DFT results

| Compound | Case | Method | Result |
|---|---|---|---|
| vacancy-compensated Sr-doped Hf<sub>0.5</sub>Zr<sub>0.5</sub>O<sub>2</sub> in the antipolar Pbca structure, 3.12% Sr on cation sites, 1.56% V_O on O sites | +3% biaxial strain relative to the polar phase's (111) plane, lowest-energy orientation for this phase, one Zr<sub>16</sub>Hf<sub>15</sub>SrO<sub>63</sub> SQS cell | r2SCAN+rVV10 | effective CN of Sr 6.8; average length of bonds to Sr 2.504 angstrom; effective CN of Hf 6.6; average length of bonds to Hf 2.143 angstrom; effective CN of Zr 6.6; average length of bonds to Zr 2.162 angstrom |
| vacancy-compensated Sr-doped HfO<sub>2</sub> in the antipolar Pbca structure, 6.25% Sr on cation sites, 3.12% V_O on O sites | +2% biaxial strain relative to the polar phase's (001) plane, lowest-energy orientation for this phase, one Hf<sub>30</sub>Sr<sub>2</sub>O<sub>62</sub> SQS cell | r2SCAN+rVV10 | effective CN of Sr 7.3; average length of bonds to Sr 2.543 angstrom; effective CN of Hf 6.5; average length of bonds to Hf 2.131 angstrom; effective CN of O 3.2; average length of bonds to O 2.132 angstrom |
| t-ZrO<sub>2</sub> (space group P42/nmc) with 3.12% Sr on cation sites, 1.56% compensating V_O and 3.12% uncompensated V_O, each per O site | unstressed, disorder represented by a single Zr<sub>31</sub>SrO<sub>61</sub> quasirandom cell | r2SCAN+rVV10 | effective CN of Sr 6.9; average length of bonds to Sr 2.447 angstrom; effective CN of Zr 6.4; average length of bonds to Zr 2.151 angstrom; effective CN of O 3.3; average length of bonds to O 2.154 angstrom |